Within r2SCAN on HSE06 geometries, W incorporated on the Ga sublattice (W_Ga) in zinc-blende gallium(III) phosphide in F-43m (charge +1, spin 1, about Td symmetry, nucleus: P with 4 Ga at 2.35 to 2.37 Å, 5.94 Å from the atom with the most spin, mean of 12 alike) (remark: the isotropic part lacks core polarization) is found to have an isotropic hfcc a(³¹P) of 4.75 MHz and a dipolar ³¹P hyperfine coupling T (A∥ = A_iso + 2T) of 0.92 MHz.